When an O vacancy (charge +1; the missing O was bonded to 3 In; nearest metals In at 1.9 Å, In at 2.1 Å, In at 2.3 Å, In at 3.4 Å and In at 3.4 Å) in amorphous indium-gallium oxide (2:1 In:Ga) is calculated with r²SCAN (remark: not checked against measurements; a learned potential made the glass; this form is never the stable one in HSE06), the rms EPR linewidth ΔB_rms (whole pattern, In, Ga and H hyperfine structure) is 307.3 mT, the residual In, Ga and H hyperfine-induced ESR width without the dominant nucleus (SD of the full spectrum about its centre) is 69.2 mT and the spin PR (fraction of the ~180-atom supercell) is 0.050. We ran r²SCAN on an O vacancy holding one H (charge 0; as H on metal; the missing O was bonded to 4 Zn; nearest metals Zn at 1.5 Å, Zn at 2.3 Å, Zn at 2.9 Å, Zn at 3.1 Å and Zn at 3.2 Å) in In-Ga-Zn oxide (amorphous, 1:1:4 metal atomic ratio) (remark: not checked against measurements; a learned potential made the glass; it may ionize in a larger cell; this form is never the stable one in HSE06) and found that its rms EPR linewidth ΔB_rms (whole pattern, In, Ga and H hyperfine structure) is 8.3 mT, its residual In, Ga and H hyperfine-induced ESR width without the dominant nucleus (SD of the full spectrum about its centre) is 7.2 mT and its spin PR (fraction of the ~160-atom supercell) is 0.053. When an O vacancy (charge +1; the missing O was bonded to 2 In and 1 Zn; nearest metals In at 2.0 Å, In at 2.1 Å, Zn at 2.1 Å, Ga at 2.9 Å and Zn at 3.4 Å) in amorphous InGaZnO4 generated with a cooling rate of 3 K/ps is calculated with LAK on r2SCAN geometries (remark: not checked against measurements; a learned potential made the glass; this form is never the stable one in HSE06), the rms EPR linewidth ΔB_rms (whole pattern, In, Ga and H hyperfine structure) is 346.5 mT, the residual In, Ga and H hyperfine-induced ESR width without the dominant nucleus (SD of the full spectrum about its centre) is 92.6 mT and the spin PR (fraction of the ~170-atom supercell) is 0.052. We ran r²SCAN on an O vacancy holding one H (charge 0; as H on metal; the missing O was bonded to 3 Ga; nearest metals Ga at 1.8 Å, Ga at 2.0 Å, Ga at 2.7 Å, Ga at 3.1 Å and Ga at 3.4 Å) in amorphous indium-gallium oxide (1:5 In:Ga) (remark: not checked against measurements; a learned potential made the glass; this form is never the stable one in HSE06) and found that its rms EPR linewidth ΔB_rms (whole pattern, In, Ga and H hyperfine structure) is 114.3 mT, its residual In, Ga and H hyperfine-induced ESR width without the dominant nucleus (SD of the full spectrum about its centre) is 24.2 mT and its spin PR (fraction of the ~180-atom supercell) is 0.027. We ran HSE06 on r2SCAN geometries on an O vacancy holding one H (charge 0; as H on metal; the missing O was bonded to 2 In and 2 Zn; nearest metals Zn at 1.9 Å, In at 2.1 Å, In at 2.3 Å, Zn at 2.4 Å and Ga at 2.7 Å) in In-Ga-Zn oxide (amorphous, 2:1:2 metal atomic ratio) (remark: not checked against measurements; a learned potential made the glass; it may ionize in a larger cell; this form is never the stable one in HSE06) and found that its rms EPR linewidth ΔB_rms (whole pattern, In, Ga and H hyperfine structure) is 104.0 mT, its residual In, Ga and H hyperfine-induced ESR width without the dominant nucleus (SD of the full spectrum about its centre) is 11.3 mT and its spin PR (fraction of the ~160-atom supercell) is 0.035. When an O vacancy (charge +1; the missing O was bonded to 1 Ga and 3 Zn; nearest metals Ga at 1.6 Å, Zn at 2.3 Å, Zn at 2.4 Å, Zn at 2.5 Å and Ga at 3.5 Å) in amorphous gallium-zinc oxide (1:2 Ga:Zn) is calculated with r²SCAN (remark: not checked against measurements; a learned potential made the glass; this form is never the stable one in HSE06), the rms EPR linewidth ΔB_rms (whole pattern, In, Ga and H hyperfine structure) is 73.0 mT, the residual In, Ga and H hyperfine-induced ESR width without the dominant nucleus (SD of the full spectrum about its centre) is 1.4 mT and the spin PR (fraction of the ~160-atom supercell) is 0.042. When an O vacancy (charge +1; the missing O was bonded to 3 Ga; nearest metals Ga at 2.0 Å, Ga at 2.1 Å, Ga at 2.4 Å, Ga at 2.8 Å and Ga at 3.3 Å) in amorphous In-Ga oxide (In:Ga = 1:2) is calculated with HSE06 on r2SCAN geometries (remark: not checked against measurements; a learned potential made the glass; this form is never the stable one in HSE06), the rms EPR linewidth ΔB_rms (whole pattern, In, Ga and H hyperfine structure) is 70.5 mT, the residual In, Ga and H hyperfine-induced ESR width without the dominant nucleus (SD of the full spectrum about its centre) is 35.5 mT and the spin PR (fraction of the ~180-atom supercell) is 0.041. When interstitial H (charge 0; as H on metal; nearest metals Zn at 1.8 Å, Ga at 2.8 Å, Zn at 2.9 Å, Zn at 3.0 Å and Zn at 3.2 Å) in In-Ga-Zn oxide (amorphous, 1:3:6 metal atomic ratio) is calculated with LAK on r2SCAN geometries (remark: not checked against measurements; a learned potential made the glass; the structure isn't a minimum in HSE06; this form is never the stable one in HSE06), the rms EPR linewidth ΔB_rms (whole pattern, In, Ga and H hyperfine structure) is 20.4 mT, the residual In, Ga and H hyperfine-induced ESR width without the dominant nucleus (SD of the full spectrum about its centre) is 1.2 mT and the spin PR (fraction of the ~150-atom supercell) is 0.029. We ran r²SCAN on an O vacancy (charge +1; the missing O was bonded to 1 In and 2 Ga; nearest metals Ga at 1.7 Å, In at 2.7 Å, Ga at 2.9 Å, Ga at 3.0 Å and Zn at 3.1 Å) in In-Ga-Zn oxide (amorphous, 1:2:1 metal atomic ratio) (remark: not checked against measurements; a learned potential made the glass; this form is never the stable one in HSE06) and found that its rms EPR linewidth ΔB_rms (whole pattern, In, Ga and H hyperfine structure) is 142.6 mT, its residual In, Ga and H hyperfine-induced ESR width without the dominant nucleus (SD of the full spectrum about its centre) is 6.4 mT and its spin PR (fraction of the ~170-atom supercell) is 0.021. When an O vacancy (charge +1; the missing O was bonded to 2 Ga and 2 Zn; nearest metals Zn at 1.9 Å, Ga at 2.0 Å, Ga at 2.5 Å, Zn at 2.6 Å and Zn at 3.1 Å) in amorphous gallium-zinc oxide (1:1 Ga:Zn) is calculated with HSE06 on r2SCAN geometries (remark: not checked against measurements; a learned potential made the glass; this form is never the stable one in HSE06), the rms EPR linewidth ΔB_rms (whole pattern, In, Ga and H hyperfine structure) is 33.7 mT, the residual In, Ga and H hyperfine-induced ESR width without the dominant nucleus (SD of the full spectrum about its centre) is 3.3 mT and the spin PR (fraction of the ~160-atom supercell) is 0.046. We ran HSE06 on r2SCAN geometries on an O vacancy holding one H (charge 0; as H on metal; the missing O was bonded to 2 Ga and 1 Zn; nearest metals Zn at 1.9 Å, Ga at 2.0 Å, Ga at 2.5 Å, Ga at 2.7 Å and Ga at 3.2 Å) in amorphous Ga-Zn oxide (Ga:Zn = 2:1) (remark: not checked against measurements; a learned potential made the glass; this form is never the stable one in HSE06) and found that its rms EPR linewidth ΔB_rms (whole pattern, In, Ga and H hyperfine structure) is 132.6 mT, its residual In, Ga and H hyperfine-induced ESR width without the dominant nucleus (SD of the full spectrum about its centre) is 2.7 mT and its spin PR (fraction of the ~170-atom supercell) is 0.025. We ran r²SCAN on an O vacancy (charge +1; the missing O was bonded to 3 Ga; nearest metals Ga at 1.7 Å, Ga at 1.7 Å, Ga at 2.5 Å, Ga at 3.1 Å and Ga at 3.1 Å) in am-Ga2O3 (remark: not checked against measurements; a learned potential made the glass; this form is never the stable one in HSE06) and found that its rms EPR linewidth ΔB_rms (whole pattern, In, Ga and H hyperfine structure) is 90.1 mT, its residual In, Ga and H hyperfine-induced ESR width without the dominant nucleus (SD of the full spectrum about its centre) is 33.3 mT and its spin PR (fraction of the ~180-atom supercell) is 0.038. We ran HSE06 on r2SCAN geometries on an O vacancy (charge +1; the missing O was bonded to 2 Ga and 1 Zn; nearest metals Ga at 1.6 Å, Ga at 1.9 Å, Zn at 2.1 Å, Zn at 3.8 Å and Ga at 3.8 Å) in In-Ga-Zn oxide (amorphous, 1:3:2 metal atomic ratio) (remark: not checked against measurements; a learned potential made the glass; this form is never the stable one in HSE06) and found that its rms EPR linewidth ΔB_rms (whole pattern, In, Ga and H hyperfine structure) is 51.4 mT, its residual In, Ga and H hyperfine-induced ESR width without the dominant nucleus (SD of the full spectrum about its centre) is 24.7 mT and its spin PR (fraction of the ~170-atom supercell) is 0.042. We ran r²SCAN on interstitial H (charge 0; as H on metal; nearest metals Zn at 1.9 Å, Zn at 2.2 Å, Zn at 2.7 Å, Zn at 2.7 Å and Zn at 2.9 Å) in amorphous indium-zinc oxide (1:3 In:Zn) (remark: not checked against measurements; a learned potential made the glass; this form is never the stable one in HSE06) and found that its rms EPR linewidth ΔB_rms (whole pattern, In, Ga and H hyperfine structure) is 20.0 mT, its residual In, Ga and H hyperfine-induced ESR width without the dominant nucleus (SD of the full spectrum about its centre) is 5.9 mT and its spin PR (fraction of the ~150-atom supercell) is 0.031. When an O vacancy (charge +1; the missing O was bonded to 3 Ga; nearest metals Ga at 1.9 Å, Ga at 2.1 Å, Ga at 2.4 Å, Ga at 2.4 Å and Ga at 3.2 Å) in amorphous gallium-zinc oxide (5:1 Ga:Zn) is calculated with r²SCAN (remark: not checked against measurements; a learned potential made the glass; this form is never the stable one in HSE06), the rms EPR linewidth ΔB_rms (whole pattern, In, Ga and H hyperfine structure) is 58.3 mT, the residual In, Ga and H hyperfine-induced ESR width without the dominant nucleus (SD of the full spectrum about its centre) is 38.8 mT and the spin PR (fraction of the ~170-atom supercell) is 0.044. When an O vacancy holding one H (charge 0; as H on metal; the missing O was bonded to 3 In and 1 Ga; nearest metals In at 2.2 Å, Ga at 2.5 Å, In at 2.7 Å, In at 2.9 Å and Zn at 3.4 Å) in In-Ga-Zn oxide (amorphous, 5:1:6 metal atomic ratio) is calculated with LAK on r2SCAN geometries (remark: not checked against measurements; a learned potential made the glass; it may ionize in a larger cell; this form is never the stable one in HSE06), the rms EPR linewidth ΔB_rms (whole pattern, In, Ga and H hyperfine structure) is 53.5 mT, the residual In, Ga and H hyperfine-induced ESR width without the dominant nucleus (SD of the full spectrum about its centre) is 16.9 mT and the spin PR (fraction of the ~160-atom supercell) is 0.057.